Formula, Symmetry, System, Theory, E_vac − EF [eV]
La5CoAu2, Pbam, "(010) surface, 12.4 Å film", DFT (r2SCAN), 2.6